Simulation summary

* VSnS4 in Imma, (110) surface, 7.4 Å film: DFT (LDA) density of states within about 0.2 eV of the Fermi energy 0.406 states/eV per atom, maximum atom-resolved spin moment 1.251 μB
* Fe7Co5Ni2 in P4/mmm, #123, Al_Co (site 2 of 3), Al doping level: 20%: DFT-HSE06 density of states within about 0.4 eV of the Fermi energy 0.251 states/eV per atom, electron spin polarization in an energy window around E_F -11.04 %, total magnetic moment per cell 31.23 μB, maximum atom-resolved spin moment 3.419 μB
* Zr2InN MAX phase, Cl_N, substituted fraction x = 1/8: DFT-HSE06 density of states within about 0.4 eV of the Fermi energy 0.349 states/eV per atom
* Cs2AgBiI2Br4 in I4/mmm, #139: DFT-r2SCAN directional harmonic mean hole mass ⟨1/m_h*⟩⁻¹ 0.339 mₑ
* AlGeTe3, Bi_Ge in a sheet, substituted fraction x = 1/4: DFT-r2SCAN a-axis length 4.114 Å, lattice constant b 7.020 Å, z_max − z_min of the atomic positions 8.256 Å, ⟨d_NN⟩ (dopant site, 6-fold coordination) 3.096 Å, relative change in area per atom 2.993 %
* RhPd2Cu9 in P4/mmm, Zn substituting for Pd, 1 in 8: DFT-PBEsol substitution energy -0.18 eV
* BaPd4SnP2 in P4/mmm, neutral P vacancy, 32-atom cell, from the pure elements: r2SCAN+SOC (remark: doubtful: it includes the strain energy of another functional's geometry) defect formation energy 1.65 eV
* Mo3Rh5 in Amm2, #38, neutral V_Rh (site 3 of 3), 32-atom host supercell: DFT-r2SCAN average displacement of first-nearest-neighbor atoms away from the defect site -0.029 Å, displacement d_max of the most displaced host atom 0.085 Å
* Rb4MoS4 in P-43m, #215, neutral F_i, 36-atom supercell, referenced to the pure elements: DFT-r2SCAN defect formation energy -4.39 eV
* Pt3Cu16Au2Zn3 in P1, #1, pair in the middle configuration: r2SCAN+SOC density of states within about 0.4 eV of the Fermi energy 0.337 states/eV per atom
* Rb2KTeH in P4/mmm, #123, Bi_Te, substituted fraction x = 1/8: DFT-HSE06 a-axis length 5.633 Å, c-axis lattice parameter 5.443 Å, ⟨d_NN⟩ (dopant site, 12-fold coordination) 3.981 Å, relative variation of the volume per atom 1.208 %
* Mg2RhSn in P63/mmc, #194, Ni_Rh, substituted fraction x = 1/8: DFT-PBEsol density of states within about 0.4 eV of the Fermi energy 0.352 states/eV per atom